## Sc2Pd3Ag (space group P4mm)
HLE17 results
theoretical band gap: 0.0 eV

## Ga₂ZnO₄ spinel
HSE06 results
theoretical band gap: 4.3 eV

## CsCl-type BiLa
HSE12s results
theoretical band gap: 0.0 eV
measured: BiLa (NaCl type, Fm-3m): band gap 0 eV (a metal, no gap)

## VHf₂TiO₈ (space group C222, no. 21)
HSE06 results
remark: doubtful
theoretical band gap: 1.9 eV